Computed values

Q: What does r2SCAN give for H_i in a-In-Sn-Zn-O (In:Sn:Zn = 1:1:1) (q = +1, hydroxyl site: O coordinated by Sn (2.13 Å), Sn (2.24 Å), In (2.56 Å), next O 2.09 Å away from H) (remark: a learned potential made the glass; this method's wavenumbers just missed their lab check)?
A: The harmonic wavenumber of the O–H stretching mode is 3597 cm⁻¹, the d_O-H is 0.975 angstrom and the net charge on H by Bader partitioning is 0.60 e.

Task: estimate the r2SCAN result for H interstitial in amorphous In-Si-O (In:Si = 14:1) (+1 charge state, OH with O bonded to In×3 (2.18/2.18/2.27 Å), d(H···O) = 1.41 Å to the next O) (remark: a learned potential made the glass; this method's wavenumbers just missed their lab check).
Answer: harmonic wavenumber of the O–H stretching mode 2042 cm⁻¹, d_O-H 1.057 angstrom and net charge on H by Bader partitioning 0.64 e

Q: What does r2SCAN give for interstitial H in amorphous In-Mg-Zn oxide (In:Mg:Zn = 3:1:2) (charge -1, as a hydroxyl whose O is bonded to Zn at 2.01 Å, Zn at 2.05 Å, In at 2.26 Å, with the next O 2.3 Å from H) (remark: a learned potential made the glass; this method's wavenumbers just missed their lab check)?
A: The harmonic wavenumber of the O–H stretching mode is 3624 cm⁻¹, the d_O-H is 0.972 angstrom and the net charge on H by Bader partitioning is 0.57 e.

Q: What does r2SCAN give for H interstitial in amorphous In-Ge-O (In:Ge = 5:1) (+1 charge state, OH with O bonded to In×3 (2.16/2.16/2.44 Å), d(H···O) = 2.56 Å to the next O) (remark: a learned potential made the glass; this method's wavenumbers just missed their lab check)?
A: The harmonic wavenumber of the O–H stretching mode is 3752 cm⁻¹, the d_O-H is 0.965 angstrom and the net charge on H by Bader partitioning is 0.58 e.